CH2CNH on Al-terminated RuAl(100) by detailed balance with unit sticking on RPBE//rev-vdW-DF2 (remark: the same calculation in rev-vdW-DF2 missed its lab check on binding energies) → log10 of the desorption rate constant in s⁻¹ at 200 °C 0.4, log10 of the desorption rate constant in s⁻¹ at 300 °C 3.5, log10 of the desorption rate constant in s⁻¹ at 400 °C 5.7
gas-phase reaction SiH3(NEt2) + H2O → SiH3(OH) + HNEt2 by transition-state theory on r²SCAN-D4//PBE0-D3(BJ) (remark: not checked against measurements; the barrier from the reactants' complex may be much higher) → lg(k′/s⁻¹) at 200 °C and 100 Pa coreactant partial pressure, pseudo-first-order -4.3, lg(k′/s⁻¹) at 300 °C and 100 Pa coreactant partial pressure, pseudo-first-order -3.2, lg(k′/s⁻¹) at 400 °C and 100 Pa coreactant partial pressure, pseudo-first-order -2.5
Ir(111)-(2×2)-O (θ = 1/4, fcc sites), N atom (bonded to 2 C and Zr; N-C 1.45 Å, N-Zr 2.11 Å) of intact adsorbed ZrCp(NMe2)3, surface coverage 0.98 nm⁻² by PBEsol ΔSCF on r²SCAN+rVV10 geometries (remark: not checked against measurements; the hole is probably overscreened in this small cell; a charge-transfer final state, so the main line may lie higher) → N 1s XPS chemical shift vs. N bonded to 2 C and Zr in gas-phase CpZr[N(CH3)2]3 (adsorbate-free surface work function added) 0.43 eV
low quartz (SiO2), C_O–Ga_Si pair, charge -1, spin 1, about C1 symmetry, nucleus: O with 2 Si at 1.61 to 1.62 Å, 2.81 Å from the atom with the most spin by r²SCAN on HSE06 geometries (remark: in a test radical the isotropic part was over 25% off the all-electron value) → isotropic hyperfine interaction with the oxygen-17 nucleus -10.5 MHz, b(¹⁷O) in A∥ = a + 2b -2.81 MHz
sphalerite-type Ga0.75Sc0.25N with In occupying 12.5% of the cation sublattice, σ = 0, single SQS configuration, Ga30Sc12In6N48 by LDA (remark: not checked against measurements) → a-axis length 4.602 Å
halite-type Ga0.75Sc0.25N with yttrium replacing 12.5% of the host cations, σ = 0, single SQS configuration, Ga30Sc12Y6N48 by PBEsol (remark: not checked against measurements) → a-axis length 4.403 Å
VCl4 adsorption complex on clean Cu(111), coverage 1.14 × 10¹⁴ cm⁻², molecular state by r²SCAN+rVV10 (remark: this method missed its lab check) → Ead (negative values indicate attraction to the surface) -2.52 eV
Mo self-diffusion along the Σ13 (510)[001] symmetric tilt grain boundary in bcc Mo by r2SCAN (remark: this method missed its lab check; may depend on the cell's width) → Em(Mo_i) along [1-50], self-interstitial 2.36 eV
bare W(100) slab, one impact of a neutral 8 eV He atom, incidence along the surface normal, impact parameters of 1.86 Å and 1.91 Å with respect to two first-layer W atoms, surface temperature 0 K, depth counted downward from the top host atom by r²SCAN molecular dynamics (remark: one trajectory, not a mean) → rise in potential energy 22.8 fs into the simulation 6.58 eV, rise in potential energy 26.6 fs into the simulation 5.98 eV, rise in potential energy 41.2 fs into the simulation 3.56 eV, rise in potential energy 49.7 fs into the simulation 1.02 eV, rise in potential energy 53.4 fs into the simulation 0.72 eV, rise in potential energy 60.7 fs into the simulation 0.69 eV
amorphous indium-zinc oxide (1:2 In:Zn), O atom (bonded to 2 In and 2 Zn; 3.62 Å from the defect) at an O vacancy (charge 0; the missing O was bonded to 1 In and 3 Zn; nearest metals In at 1.3 Å, Zn at 1.7 Å, Zn at 2.4 Å, Zn at 2.6 Å and Zn at 3.5 Å) by r2SCAN (remark: not checked against measurements; a learned potential made the glass; with the core hole its sign may differ) → initial-state O 1s binding energy relative to the average for oxygen in the defect-free film -0.19 eV, initial-state oxygen 1s core-electron binding energy minus that of the same atom without the defect 0.10 eV
HfCp2Me2 adsorbed on bare Cu2O(111), coverage 0.81 × 10¹⁴ cm⁻², molecular state by r²SCAN+rVV10 (remark: not checked against measurements; the surface is metastable, as it has a lower form; at best metastable, as a reacted form is lower in r2SCAN+rVV10) → Ead (negative values indicate attraction to the surface) -1.75 eV
amorphous mixed oxide of indium, gallium and zinc in the atomic proportions 10:1:1, In atom (with a share of the trapped electrons; neighbours O at 2.08, 2.11, 2.21 and 2.42 Å; nearest metal In at 2.91 Å; 3.49 Å from the defect) at interstitial H (charge -1; as a hydroxyl; nearest metals Ga at 2.4 Å, In at 2.4 Å, Zn at 2.6 Å, In at 2.8 Å and In at 3.1 Å) by r2SCAN (remark: such values missed their lab check, which had only other elements; a learned potential made the glass; metals trap two of the electrons, and in HSE06 such forms are almost never as stable as charge +1; includes a lasting rearrangement of the glass; the sign means little, as η is near 1) → quadrupole coupling constant C_Q of ¹¹⁵In 113 MHz, ηQ 1
the aqueous conversion of [Y(C2O4)(H2O)7]⁺ (tricapped trigonal prismatic, singlet, ligand bound by 2 carboxyl O) to [Y(C2O4)(H2O)5]⁺ (capped trigonal prismatic, singlet, ligand bound by 2 carboxyl O), balanced by liquid water; ligand, in any protonation state: oxalate by r²SCAN-D4/SMD//B3LYP-D4 with no outer waters (remark: not checked against measurements) → Gibbs energy change under standard-state conditions at 25 °C -8.7 kJ mol⁻¹
S substituting for W at the (114)[1-10] symmetric tilt grain boundary in C11b WSi2, one solute atom per 0.82 nm² by RPBE (remark: not checked against measurements; a lower, rearranged form isn't counted) → Δ(2γ_int) per solute atom in the Rice-Wang model, solute at its most stable site on either fracture surface (negative = embrittling) -2.66 eV
aqueous [Si(C6H5O7)(OH)3]²⁻, trigonal bipyramidal, singlet, ligand bound by 1 alcohol O and 1 carboxyl O, protonated at carboxyl O; ligand, in any protonation state: citrate by B3LYP-D4/C-PCM with no outer waters → internuclear distance between the most positively charged H and the O bonded to it 0.968 Å, zero-point vibrational energy 428.1 kJ mol⁻¹, coordination number of silicon 5
polar Pca2₁ phase of ZrO2 with 25 cat.% Ti, σ = 0, single SQS configuration, Zr24Ti8O64 by r2SCAN (remark: not checked against measurements) → a-axis length 5.406 Å, b-axis lattice parameter 4.983 Å, lattice constant c 5.062 Å
amorphous Si3N4 with 4.3 NH2 and 4.3 NH per 100 Å² of surface, reaction N-H* + Ru(EtCp)2 → N-Ru(EtCp)* + EtCpH (Ru(EtCp)2 = bis(ethylcyclopentadienyl)ruthenium) at a full inhibitor layer of acetic acid (bound by AcOH + NH2* → C2H3O2* + NH3; 4.3 per nm²), less one molecule per cell,, 1.16 nm² surface unit cell, gas-phase pressure of 10 Pa by transition-state theory on rev-vdW-DF2//r²SCAN+rVV10 (remark: not checked against measurements; its edge-sharing tetrahedra may be unusually reactive; one patch of a glass that a learned potential made; the separated products may be too high; the slab has a lower form; with estimated vibrations) → Ea for desorption of the gaseous product (Arrhenius, 250 °C) 1.05 eV, decadic logarithm of the rate constant for release of the gaseous product from the surface in s⁻¹ at 250 °C 8.3
Cd–Hg pair (neutral atoms, isolated), lowest electronic state found, relative to the separated-atom limit by scalar-relativistic LDA (remark: not checked against measurements) → interaction energy ΔE_int at 2.6 Å -0.012 eV, interaction energy ΔE_int at 2.8 Å -0.183 eV, interaction energy ΔE_int at 3 Å -0.226 eV
gas-phase dissociation GaCl(NMe2) → Ga(NMe2) + Cl by PBE0-D3(BJ)//ωB97X-D3(BJ) (remark: not checked against measurements) → bond strength (BDE, 0 K) 2.54 eV
rutile TiO2 with 2 In for Ti and 2 Sb for Ti in 8 formula units, lowest arrangement found, stress-free, space group C2/m, the ideal rutile cell's axes a ≤ b by PBEsol on r²SCAN+rVV10 geometries (remark: this method missed its lab check) → high-frequency dielectric constant along a 5.44, relative permittivity at optical frequencies for E ∥ b 5.44, cc component of the high-frequency dielectric tensor ε∞ 6.46
bulk SnO2 (P42/mnm) in which Mo substitutes for 4.17 mol% of the Sn (dopant density 1.1×10²¹ cm⁻³), periodic neutral impurities, r2SCAN lattice of the undoped host, spin-orbit coupling neglected by HSE06 on r²SCAN geometries (remark: not checked against measurements; other states lie between the host-like edges) → calculated HOMO–LUMO gap of the doped supercell over the sampled k-points 0.755 eV
Ca2Pd2Ag (Immm), r²SCAN geometry, a < b < c setting by LAK + Boltzmann transport with a constant mean free path (remark: not checked against measurements) → transverse orbital magnetoresistance ratio averaged over three axes for field times mean free path of 100 T nm 0.80 %, transverse orbital magnetoresistance ratio averaged over three axes for field times mean free path of 1000 T nm 32 %, orbital LMR at B × MFP = 100 T nm (mean of three axes) 0.26 %, orbital LMR at B × MFP = 1000 T nm (mean of three axes) 9.0 %
surface-bound Ni(CH3CH(CH3)NC(CH2)NCH(CH3)CH3) on NiSi2 (111), Si-terminated by RPBE//rev-vdW-DF2 (remark: the same calculation in rev-vdW-DF2 missed its lab check) → ΔE_form (ref. Ni(s), CH4(g), NH3(g), H2(g)) 8.74 eV
clean (110) surface of NiAl, etch step NF3(g) → F (on 1 Al) + 2 F (each on 2 Al) + N (on 2 Al and 2 Ni) (NF3 breaking its N-F bond), 0.92 nm² surface cell by RPBE//r²SCAN+rVV10 (remark: not checked against measurements) → intrinsic barrier from the adsorbed state 0.62 eV, transition-state energy relative to the separated reactants 0.72 eV, reverse activation energy 9.11 eV, overall barrier height, max(Ej − Ei) for state j after state i 0.72 eV
clean C54 TiSi2(001) surface, C atom (bonded to 3 H and C) of intact adsorbed EtSH, surface coverage 0.64 nm⁻² by RPBE ΔSCF on r²SCAN+rVV10 geometries (remark: its lab check passed, but had no case like this; the thin slab distorts; the surface is metastable, as it has a lower form; the hole is probably overscreened in this small cell; a charge-transfer final state, so the main line may lie higher) → C 1s BE (vs. EF, one-point calibration to experiment) 286.19 eV
alpha-Ge, Va_Ge–F_i pair, N↑ − N↓ equivalent to 2 μB at q = -1 and 1 μB at q = -2 by r2SCAN (remark: the spin is unsure; a lower electronic state was found; such values missed their lab check) → emission FWHM at 0 K for hole capture in charge state -2 0.05 eV
low-density amorphous InGaZnO4 (4.75 g/cm³), 24 Ga atoms, pristine, quenched model 5 by LAK on r²SCAN geometries (remark: such values missed their lab check; a learned potential made the glass) → average magnitude of the ⁷¹Ga quadrupole coupling constant C_Q over all Ga atoms 16.8 MHz, mean absolute ⁷¹Ga C_Q of the 20 GaO4 sites 17.6 MHz, mean absolute ⁷¹Ga C_Q of the 4 GaO5 sites 12.3 MHz
amorphous In-Ga-Zn oxide (In:Ga:Zn = 2:3:1), Ga atom (bonded to 4 O at 1.83 to 1.93 Å), defect-free, quenched sample 1 by r²SCAN with semicore states (remark: such values missed their lab check; a learned potential made the glass) → nuclear quadrupole coupling constant C_Q of ⁷¹Ga 20.9 MHz
bare ruthenium(0001), tricarbonyl(2,3-dimethylbutadiene)ruthenium adsorbed on a full inhibitor layer of acetylacetone (enol) (bound by Hacac → C5H7O2* + ½ H2; 2.5 per nm²), 1.57 nm² supercell by transition-state theory on optB88-vdW//r²SCAN+rVV10 (remark: not checked against measurements; it binds more strongly between the inhibitors; rates may be too high at low temperature; with estimated vibrations) → Arrhenius activation energy for molecular desorption (250 °C) 0.83 eV, base-10 logarithm of the rate constant for desorption of the intact molecule in s⁻¹ at 150 °C 8.6, base-10 logarithm of the rate constant for desorption of the intact molecule in s⁻¹ at 250 °C 10.5, base-10 logarithm of the rate constant for desorption of the intact molecule in s⁻¹ at 350 °C 11.7
elementary step CCCCC* → CCC* + C2* on NiSi(111) with mixed Ni/Si termination by harmonic transition-state theory on r²SCAN+rVV10//rev-vdW-DF2 (remark: the same calculation in rev-vdW-DF2 missed its lab check on barriers; the surface itself rearranges) → log10 of the forward rate coefficient in s⁻¹ at 200 °C 2.6, log10 of the forward rate coefficient in s⁻¹ at 300 °C 4.5, log10 of the forward rate coefficient in s⁻¹ at 400 °C 5.9
alpha-Al2O3 (R-3c), Os on Al's site, net spin 1 μB at charge -4 and 2 μB at charge -5, in a metastable form at charge -4 by DD-r²SCAN + one-dimensional multiphonon theory with HSE06 coupling (remark: one charge is never the lowest (negative U); the same atoms are lower as another defect; an unsure charge correction; the repulsion is overstated; such values missed their lab check badly, and real capture can be far faster) → direct nonradiative multiphonon electron capture cross section at room temperature, initial charge state -4 2.2e-22 cm²
the gas-phase reaction C6H5NH2 + Si(NH2)(OSiH3)3 → NH3 + Si(OSiH3)3(NHC6H5), second reactant: a molecular model of an amino group on oxide; surface modeled: silicon oxynitride by PBE0-D3(BJ)//ωB97X-D3(BJ) (remark: not checked against measurements) → ΔrH(298 K) -8.9 kJ mol⁻¹